SevenNet-l3i5 (machine-learned potential) gives CdHgZnTe3 (Imm2) a minimum optical phonon frequency ω_min at the Γ point (imaginary modes negative) of 27.35 1/cm.

GGA-PBE predicts that MgCdSTe (P3m1) has a minimum optical phonon frequency ω_min at the Γ point (imaginary modes negative) of 40.43 1/cm.

r²SCAN predicts that SiGe (R3m) (+0.5% (0001) biaxial strain) has a minimum optical phonon frequency ω_min at the Γ point (imaginary modes negative) of 98.06 1/cm.

MACE-MPA-0 (machine-learned potential) predicts that Ag2TaNbO6 (R3) has a minimum optical phonon frequency ω_min at the Γ point (imaginary modes negative) of 60.58 1/cm.

GFN1-xTB (tight binding) predicts that SiGe3 (P-4m2) has a minimum optical phonon frequency ω_min at the Γ point (imaginary modes negative) of 68.92 1/cm.

PBE+D3(BJ) predicts that a sheet of GaTe (+1.5% biaxial strain in its plane) has a minimum optical phonon frequency ω_min at the Γ point (imaginary modes negative) of 40.91 1/cm.

GGA-PBEsol predicts that a sheet of VTe2 (in the MoTe2 lattice) has a minimum optical phonon frequency ω_min at the Γ point (imaginary modes negative) of 89.04 1/cm.

GGA-PBEsol gives CsInSe (Cmcm) (remark: doubtful: it relaxed to a cell whose proportions differ from the given one's by over 8%) a minimum optical phonon frequency ω_min at the Γ point (imaginary modes negative) of -46.96 1/cm.

GGA-PBEsol predicts that fluorite-type PtIn2 has a minimum optical phonon frequency ω_min at the Γ point (imaginary modes negative) of 139.2 1/cm.

GGA-PBE predicts that a sheet of YI3 (in the SbI3 lattice) has a minimum optical phonon frequency ω_min at the Γ point (imaginary modes negative) of 29.08 1/cm.

PET-OMat-S (machine-learned potential) gives Al5N3As2 (I-4m2) a minimum optical phonon frequency ω_min at the Γ point (imaginary modes negative) of 78.41 1/cm.

DFT-LDA gives a sheet of Bi2Se3 a minimum optical phonon frequency ω_min at the Γ point (imaginary modes negative) of 42.46 1/cm.

GGA-PBE gives HfZrC2 (P4/mmm) (-4.5% [100] uniaxial strain, lateral dimensions fixed) a minimum optical phonon frequency ω_min at the Γ point (imaginary modes negative) of 184.8 1/cm.

GGA-PBEsol predicts that HfTiC2 (P4/mmm) has a minimum optical phonon frequency ω_min at the Γ point (imaginary modes negative) of 226.9 1/cm.

PET-MAD-S 1.6 (machine-learned potential) predicts that Al2S3 (R-3c) has a minimum optical phonon frequency ω_min at the Γ point (imaginary modes negative) of 171.4 1/cm.

r²SCAN predicts that HfTaC2 (P4/mmm) has a minimum optical phonon frequency ω_min at the Γ point (imaginary modes negative) of 159.9 1/cm.